Simulation summary

compound	symmetry	system	method	result
InTi4C2Sb	P-6m2	-	PBE	lattice parameter a 3.187 Å; unit-cell edge length c 13.75 Å
TiSi2O6	C2	Nb atom occupying a Ti lattice site, 1 in 4	PBEsol	lattice parameter a 9.524 Å; lattice constant b 4.927 Å; unit-cell edge length c 5.741 Å; mean distance between the dopant and its 4 nearest neighbours 1.892 Å; volume change per atom 2.064 %
C	-	O on a lattice site in a sheet, 1 in 32	PBEsol	lattice parameter a 2.459 Å; vertical distance between the top and bottom atoms 0.000 Å; mean distance between the dopant and its 3 nearest neighbours 1.476 Å; change in the in-plane area per atom -0.068 %
VWS4	P-6m2	P atom occupying a S lattice site (next to 3 W), 25% P	PBE+D3(BJ)	lattice parameter a 3.161 Å; unit-cell edge length c 11.54 Å; mean distance between the dopant and its 3 nearest neighbours 2.422 Å; volume change per atom -1.713 %
Mo3WTaP5	P3m1	-	LDA	lattice parameter a 3.204 Å; unit-cell edge length c 15.96 Å
HfZr	P-6m2	-	PBE	lattice parameter a 3.217 Å; unit-cell edge length c 5.127 Å
NaO	P31m	P atom occupying an O lattice site (site 1 of 2), 1 in 18	r2SCAN	lattice parameter a 6.278 Å; unit-cell edge length c 4.499 Å; mean dopant–nearest-neighbour distance 1.645 Å; volume change per atom 6.156 %
Nb6TaC7	R-3m	Bi atom occupying a Nb lattice site (site 1 of 3), 5.56% Bi	PBE	lattice parameter a 3.192 Å; unit-cell edge length c 54.79 Å; mean distance between the dopant and its 6 nearest neighbours 2.373 Å; volume change per atom 2.149 %